Within PBEsol on HSE06 geometries, a chromium atom occupying a silicon lattice site in β-trisilicon tetranitride in P63/m (charge +1, spin 1/2, about Cs symmetry, nucleus: N with 3 Si at 1.72 to 1.74 Å, 3.38 Å from the atom with the most spin, mean of 2 alike) is found to have a ¹⁴N Fermi contact hyperfine constant of -0.01 MHz, a ¹⁴N anisotropic hyperfine constant b (A∥ = a + 2b) of -0.30 MHz, a ¹⁴N quadrupole coupling constant e²qQ/h of -1.97 MHz and a ∫(ρ↑ − ρ↓) dV over the atom's Voronoi cell of -0.006 electrons.